Calculated properties

crystal; symmetry; case; theory; result
ordered Mg₀.₂₅Zn₀.₇₅Cu; P4/mmm; neutral vacancy on the Zn sublattice (site 3 of 3), calculated in a cell of 32 atoms; r2SCAN; density of states within about 0.4 eV of the Fermi energy 0.257 states/eV per atom
Cr3Si-type trimolybdenum silicide; -; -; SCAN+rVV10; density of states within about 0.4 eV of the Fermi energy 0.459 states/eV per atom
MnFe₃Se₄; P4̄2m; Au substitutional on Mn, substituted fraction x = 1/4; rev-vdW-DF2; "density of states within about 0.4 eV of the Fermi energy 0.947 states/eV per atom; spin polarization ratio near the Fermi energy -28.08 %; net spin magnetisation per cell 4.069 μ_B; largest single-site spin moment (m_max) 2.458 μ_B"
GdCo₉Si₂; I4₁/amd; Pd substitutional on Co (12-fold site), substituted fraction x = 1/18; rMS-RPBEl; "density of states within about 0.4 eV of the Fermi energy 0.953 states/eV per atom; spin polarization ratio near the Fermi energy -47.24 %; net spin magnetisation per cell 33.17 μ_B; largest single-site spin moment (m_max) 6.750 μ_B"